Al2CNOY in R-3m
functional: DFT-r2SCAN
mean atomic volume: 12.2 A^3/atom

Al2B2Mn in P4/mbm
functional: DFT-r2SCAN
DOS within ~0.2 eV of EF: 0.375 states/eV per atom
spin polarisation near the Fermi level: -61.55 %
arithmetic mean of the Voigt and Reuss shear moduli: 89.88 GPa
Young's modulus (Voigt–Reuss–Hill average): 229.8 GPa
elastic tensor component C11: 405.3 GPa
elastic tensor component C12: 82.31 GPa

Ir4Mg3Nb in P4/mmm
functional: DFT-PBEsol
mean atomic volume: 14.9 A^3/atom

ordered AlP0.5As0.5 in P1
functional: SevenNet-0 (machine-learned potential)
bulk modulus K: 82 GPa

Bi2ClGdO4 in P4/mmm, ε_biax = -1% in the (001) plane
functional: AM05+U
max. atomic spin moment ms: 6.858 Bohr magnetons

GaIn3N3Sb in P3m1, uniaxial ε_[0001] = +1.5%, ε⊥ = 0
functional: GFN1-xTB (tight binding)
remark: doubtful: this method may have relaxed the cell to another structure than the given one
E_strain: 2.353 meV per atom
axial stress under uniaxial loading (tensile positive): 2.755 GPa

SrAuAl in Pnma
functional: rMS-RPBEl
DOS within ~0.4 eV of EF: 0.462 states/eV per atom

O10Sr4Zr3 in I4/mmm
functional: DFT-r2SCAN
mean atomic volume: 14.8 A^3/atom